DFT results

| crystal | case | theory | remark | change in adsorption energy relative to the clean surface (positive = weaker binding) [eV] |
|---|---|---|---|---|
| Al(CH3)3/CoAl(110) adsorption system (Al/Co-terminated, 3.3 CH2CHCH2/nm² preadsorbed) | surface cell area 0.91 nm² | rev-vdW-DF2 | this method missed its lab check on clean surfaces; an adsorbed state may be short-lived; it may split as it lands | 0.39 |